crystal & space group & case & functional & remark & result \\
\hline
Pt$_5$Cu$_2$Al$_7$ & #65 & -1.6% isotropic strain within the (001) plane & GGA-PBEsol & doubtful & total energy per atom referenced to zero strain 4.417 meV atom⁻¹ \\
TiRh$_2$Al$_5$ & #10 & - & HSE & without LO-TO splitting & maximum zone-center phonon frequency (no LO-TO splitting) 426 cm⁻¹ \\
Mo3VS8 & P63/mmc & - & GGA-PBEsol & doubtful: it includes the strain energy of another functional's geometry & ΔE relative to the Pmm2 configuration 2.483 meV atom⁻¹ \\
Hf$_2$FePtSb$_2$ & #122 & -2.4% isotropic strain within the (001) plane & r²SCAN+rVV10 & - & V/N 19 Å³/atom \\
Ag$_2$NiSnS$_4$ & #82 & - & optB88-vdW & doubtful: it includes the strain energy of another functional's geometry & heat of formation -0.3 eV/atom \\
Ta3Nb3W4Mo4 & Amm2 & Amm2 order with 33% unlike pairs & HSE & - & calculated bandgap energy 0.0 eV \\
C$_{25}$H$_{23}$NO & #5 & - & HSE06+D3(BJ) & - & calculated E$_g$^dir 2.709 eV \\
Mo$_3$Pt$_5$ & #123 & - & vdW-DF3-opt1 & - & D(E) averaged from about 0.2 eV below to about 0.2 eV above E$_F$ 0.743 states/eV per atom \\
Fe2PtNiN & P4/mmm & - & GGA-PBEsol & - & calculated bandgap energy 0.0 eV \\
CoPtSi & #129 & [001] axis strained uniaxially by -1.5% & GGA-PBEsol & - & D(E) averaged from about 0.2 eV below to about 0.2 eV above E$_F$ 0.783 states/eV per atom; total energy per atom referenced to zero strain 1.776 meV atom⁻¹; uniaxial normal stress (compression negative) -3.073 GPa \\
RhCo$_2$Pt$_2$ & #12 & - & GGA-PBEsol & - & calculated bandgap energy 0.0 eV \\
La$_3$Mg$_4$Lu & #123 & +1.5% isotropic strain within the (001) plane & r²SCAN & - & lattice strain Δd/d$_0$ of the (001) planes -1.870 % \\
CeLi$_2$In & #225 & - & optPBE-vdW & - & heat of formation -0.2 eV/atom \\
Y$_2$ZnSnO$_6$ & #12 & at p = 2.5 GPa & DD-RSH-CAM & - & strong optical absorption onset E$_{onset}$ at 10 μm⁻¹ 7.286 eV; reflectivity at 589 nm 9.390 %; index of refraction at 589 nm 1.884; imaginary part of the refractive index at 589 nm 0.000; index of refraction at 193 nm 2.218; imaginary part of the refractive index at 193 nm 0.023 \\
PbCd$_2$Se$_2$Te & #156 & cell parameters taken from PbSn$_2$Se$_2$Te & DFT-LDA & - & calculated bandgap energy 0.0 eV \\
Zr$_2$FeIr$_2$CoAl$_2$ & #115 & [001] axis strained uniaxially by +1% & GGA-PBEsol & - & mean transverse strain ε$_{trans}$ -0.364 % \\